DFT results

Calculations on an O atom (bonded to C, and to Al of the surface) of intact adsorbed acetic acid on bare (1-102) surface of α-Al2O3 (coverage = 0.82/nm2) with PBEsol ΔSCF on r²SCAN+rVV10 geometries (remark: at best metastable, as a reacted form is lower) yield an O 1s BE (vs. E_vac of the adsorbate-free surface, one-point calibration to experiment) of 537.14 eV and an O 1s chemical shift referenced to the substrate's own O 1s line of 1.01 eV. Calculations on a surface O atom (bonded to Si, and to Zr of the adsorbate; 0.4 Å below the adsorbate-free surface's top heavy atom) beside the adsorbed product of the step O-Zr(NMe2)3* + O3 → O-Zr(NMe2)2(NMeCH2-OOOH)* (earlier: Zr(NMe2)4 binds at O-H and loses NMe2 as HNMe2) on SiO2(101) (α-cristobalite, single SiOH: 4.9 nm⁻²) (coverage = 0.61/nm2) with HSE06 ΔSCF on r²SCAN+rVV10 geometries (remark: its lab check passed, but had no case like this; the product may have lower forms) yield an O 1s BE (vs. E_vac of the adsorbate-free surface, one-point calibration to experiment) of 536.34 eV and an O 1s chemical shift referenced to the substrate's own O 1s line of -1.61 eV. With HSE06 ΔSCF on r²SCAN+rVV10 geometries, we obtain for a surface O atom (bonded to 2 Ga, and to Ga of the adsorbate; 2.1 Å below the adsorbate-free surface's top heavy atom) beside the adsorbed product of the step O-GaMe2* → O-Ga(CH2)* + CH4 (earlier: GaMe3 binds at O-H and loses Me as CH4) on (010) β-Ga2O3 hydroxylated to 5.8 bridging and 5.8 terminal OH/nm² (coverage = 0.73/nm2) (remark: its lab check passed, but had no case like this; the product may have lower forms) an O 1s BE (vs. E_vac of the adsorbate-free surface, one-point calibration to experiment) of 535.88 eV and an O 1s chemical shift referenced to the substrate's own O 1s line of 0.12 eV. With PBEsol ΔSCF on r²SCAN+rVV10 geometries, we obtain for a surface O atom (bonded to 2 Hf, and to Ta of the adsorbate; 1.0 Å below the adsorbate-free surface's top heavy atom) beside the adsorbed product of the step O-H* + Ta(NtBu)(NEt2)3 → O-Ta(NtBu)(NEt2)2* + HNEt2 on a-HfO2 with OH coverage of 6.7 nm⁻² (coverage = 0.84/nm2) (remark: its lab check passed, but had no case like this; one small patch, and a learned potential made the glass; the product may have lower forms) an O 1s BE (vs. E_vac of the adsorbate-free surface, one-point calibration to experiment) of 534.69 eV and an O 1s chemical shift referenced to the substrate's own O 1s line of 0.18 eV. Calculations on an O atom (in CHO2; bonded to C, and to La of the surface; accepting an H bond from O) of reacted HCOOH (split into CHO2 (on La) and H (on O)) on bare hexagonal La2O3(0001) surface (coverage = 0.83/nm2) with PBEsol ΔSCF on r²SCAN+rVV10 geometries (remark: its lab check passed, but had no case like this; other products may be lower; a little less sure, as it converged slowly) yield an O 1s BE (vs. E_vac of the adsorbate-free surface, one-point calibration to experiment) of 536.45 eV. With HSE06 ΔSCF on r²SCAN+rVV10 geometries, we obtain for a surface O atom (bonded to H and 2 Zr, and to Hf of the adsorbate; 0.2 Å above the adsorbate-free surface's top heavy atom) beside the adsorbed product of the step O-Hf(NMe2)3* + H2O → O-Hf(NMe2)2(OH)* + HNMe2 (earlier: Hf(NMe2)4 binds at O-H and loses NMe2 as HNMe2) on (001)-oriented monoclinic ZrO2 after surface hydroxylation (7.5 × 10¹⁴ OH/cm² in bridging sites) (coverage = 0.93/nm2) (remark: its lab check passed, but had no case like this; the product may have lower forms) an O 1s BE (vs. E_vac of the adsorbate-free surface, one-point calibration to experiment) of 536.98 eV and an O 1s chemical shift referenced to the substrate's own O 1s line of 1.94 eV. With r²SCAN ΔSCF on r²SCAN+rVV10 geometries, we obtain for a surface O atom (bonded to 2 Ta, and to Ti of the adsorbate; 1.8 Å below the adsorbate-free surface's top heavy atom) beside the adsorbed product of the step O-H* + Ti(OiPr)4 → O-Ti(OiPr)3* + iPrOH on amorphous Ta2O5 with 4.7 OH per nm² (coverage 0.79 per nm²) (remark: its lab check passed, but had no case like this; one small patch, and a learned potential made the glass; the surface is metastable, as it has a lower form; the product may have lower forms) an O 1s BE (vs. E_vac of the adsorbate-free surface, one-point calibration to experiment) of 534.95 eV, an O 1s chemical shift referenced to the substrate's own O 1s line of -0.28 eV, an initial-state contribution to the O 1s core-level shift relative to the substrate peak of -0.28 eV and a relaxation contribution to the O 1s chemical shift with respect to the substrate peak of 0.00 eV. With r²SCAN ΔSCF on r²SCAN+rVV10 geometries, we obtain for an O atom (bonded to 2 Ge of the surface) of reacted O3 (split into O (on Ge) and O2 (on Ge)) on Ge(100)-(2×1) slab with one OH at the same end of every dimer in a row and one H at the opposite end (coverage = 0.78/nm2) (remark: other products may be lower) an O 1s BE (vs. E_vac of the adsorbate-free surface, one-point calibration to experiment) of 535.03 eV. Calculations on a surface O atom (bonded to Zn, and to Si of the adsorbate; 0.1 Å above the adsorbate-free surface's top heavy atom) beside the adsorbed product of the step O-H* + SiH(NMe2)3 → O-SiH(NMe2)2* + HNMe2 on hydroxyl-terminated wurtzite ZnO(0001) with bridging OH at a surface density of 5.6 nm⁻² (coverage = 0.92/nm2) with PBEsol ΔSCF on r²SCAN+rVV10 geometries (remark: its lab check passed, but had no case like this; the slab has an unscreened polarization field; the slab's own field lowers the top's lines by roughly 0.2 eV against the substrate's; the product may have lower forms) yield an O 1s BE (vs. E_vac of the adsorbate-free surface, one-point calibration to experiment) of 533.85 eV and an O 1s chemical shift referenced to the substrate's own O 1s line of 0.32 eV. Calculations on an O atom (bonded to C and Hf, and to Mo of the surface) of intact adsorbed Hf(MeCp)2Me(OMe) on pristine Mo(110) (coverage = 0.65/nm2) with RPBE ΔSCF on r²SCAN+rVV10 geometries (remark: its lab check passed, but had no case like this; partly dissociated, with a bond stretched by over 18%; at best metastable, as a reacted form is lower) yield a BE(O 1s) relative to the Fermi edge with single-line experimental calibration of 532.09 eV. Calculations on a surface O atom (bonded to 2 Sn, and to Ga of the adsorbate; 0.7 Å below the adsorbate-free surface's top heavy atom; one of 2 alike) beside the adsorbed product of the step O-H* + O-GaMe2* → (O)2GaMe* + CH4 (earlier: GaMe3 binds at O-H and loses Me as CH4) on hydroxylated SnO2(110) surface of rutile carrying 4.7 terminal plus 4.7 bridging OH per nm² (coverage = 0.78/nm2) with r²SCAN ΔSCF on r²SCAN+rVV10 geometries (remark: its lab check passed, but had no case like this; the product may have lower forms) yield an O 1s BE (vs. E_vac of the adsorbate-free surface, one-point calibration to experiment) of 535.40 eV, an O 1s chemical shift referenced to the substrate's own O 1s line of -0.60 eV, an initial-state contribution to the O 1s core-level shift relative to the substrate peak of -0.61 eV and a relaxation contribution to the O 1s chemical shift with respect to the substrate peak of 0.01 eV. With r²SCAN ΔSCF, we obtain for an O atom (bonded to 3 Al at 1.78 to 1.84 Å; 4.8 Å into the amorphous Al2O3 from the electrode's outer plane) in a stack of amorphous Al2O3 between Pt(111) electrodes (remark: atoms' shifts narrowly missed their lab check; one small model of the interface; the oxide's binding energies are probably too high) an O 1s XPS peak position in binding energy (EF = 0, calibrated to one measured peak) of 530.79 eV. Calculations on an O atom (bonded to H and Si, and to Cu of the surface) of intact adsorbed SiMe3(OH) on bare Cu(111) (coverage 1.14 per nm²) with PBEsol ΔSCF on r²SCAN+rVV10 geometries (remark: its lab check passed, but had no case like this) yield a BE(O 1s) relative to the Fermi edge with single-line experimental calibration of 532.32 eV. Calculations on a surface O atom (bonded to Ti, and to Mo of the adsorbate; 0.7 Å above the adsorbate-free surface's top heavy atom) beside reacted MoF6 (split into F4MoO (with O from the slab, on O and Ti) and 2 × F (on Ti)) on TiO2(110) (rutile, clean surface) (coverage = 0.87/nm2) with HSE06 ΔSCF on r²SCAN+rVV10 geometries (remark: its lab check passed, but had no case like this; other products may be lower) yield an O 1s BE (vs. E_vac of the adsorbate-free surface, one-point calibration to experiment) of 536.13 eV and an O 1s chemical shift referenced to the substrate's own O 1s line of -0.01 eV. Calculations on an O atom (in OH; bonded to H, and to Si of the surface) of reacted H2O2 (split into 2 × OH (on Si)) on Si0.5Ge0.5(100)-(2×1):Cl with one Cl per dimer atom (coverage = 0.82/nm2) with PBEsol ΔSCF on r²SCAN+rVV10 geometries (remark: one random arrangement of the alloy; other products may be lower) yield an O 1s BE (vs. E_vac of the adsorbate-free surface, one-point calibration to experiment) of 537.83 eV. With PBEsol ΔSCF on r²SCAN+rVV10 geometries, we obtain for a surface O atom (bonded to Zn and Ga, and to Zr of the adsorbate; 0.5 Å below the adsorbate-free surface's top heavy atom) beside the adsorbed product of the step O-Zr(C5H5)(NMe2)2* + H2O → O-Zr(C5H5)(NMe2)(OH)* + HNMe2 (earlier: ZrCp(NMe2)3 binds at O-H and loses NMe2 as HNMe2) on a-InGaZnO4 with OH coverage of 6.9 nm⁻² (coverage = 0.86/nm2) (remark: its lab check passed, but had no case like this; one small patch, and a learned potential made the glass; the surface is metastable, as it has a lower form; the product may have lower forms) an O 1s BE (vs. E_vac of the adsorbate-free surface, one-point calibration to experiment) of 534.71 eV and an O 1s chemical shift referenced to the substrate's own O 1s line of 0.07 eV. Calculations on an O atom (bonded to C and Ti, and to Si of the surface; one of 3 alike) of intact adsorbed Ti(OMe)4 on clean CoSi2(111) surface with Si–Co–Si trilayer termination (coverage = 0.91/nm2) with RPBE ΔSCF on r²SCAN+rVV10 geometries (remark: its lab check passed, but had no case like this) yield a BE(O 1s) relative to the Fermi edge with single-line experimental calibration of 532.76 eV.